compound & symmetry & case & theory & volume [Å³/atom] \\
\hline
tetragonal CaRu2GeAs & I4mm & +0.5% biaxial strain in the (100) plane & optB88-vdW & 18.7 \\
rhombohedral ZnAl4As4S & R3m & - & GAM & 23.4 \\
monoclinic calcium metavanadate & C2/m & - & GGA-PBEsol & 14.9 \\
tetragonal Cu2VS4 & P-42m & +1.6% biaxial strain in the (001) plane & HSE06+D3(BJ) & 19.7 \\